Simulation summary

compound	case	method	remark	mean Born dynamical charge of gadolinium in the a direction [e]	mean Gd BEC along b [e]	mean Gd Born charge Z* parallel to the c axis [e]	mean Born dynamical charge of titanium in the a direction [e]	mean Ti BEC along b [e]	mean Ti Born charge Z* parallel to the c axis [e]
Gd-doped rutile TiO2 with 2 Gd replacing Ti and 1 O vacancy per 12 formula units	lowest-energy config. found, stress = 0, SG P1, ideal rutile axes, a ≤ b	PBEsol on r2SCAN+rVV10 geometries	not checked against measurements; the rutile cell is partly reconstructed; the rutile cell can't hold a distortion that may lower it	4.08	4.03	4.72	5.36	5.34	6.19